Calculated properties

According to TASK, an As dangling bond (backed by two Ga and one Al) near the interface of Al2O3 on As-terminated GaAs(001) (1.0 Å into the GaAs from interface 2, the lower As-terminated (001) face of GaAs against Al2O3) (remark: one site in one model; shallow levels aren't counted) has a stable charge state at the VBM of GaAs of 1 e and a stable charge state at the CBM of GaAs of -1 e. According to TASK, an interstitial H atom near the interface of Al₀.₂₅Ga₀.₇₅As strained in-plane to GaAs(001) (5.6 Å into the Al0.25Ga0.75As from interface 1, bonded to 1 As + 1 Ga at charge +1, bonded to 1 Al at charge -1) (remark: one site in one model; shallow levels aren't counted) has a stable charge state at the VBM of GaAs of 1 e and a stable charge state at the CBM of GaAs of -1 e.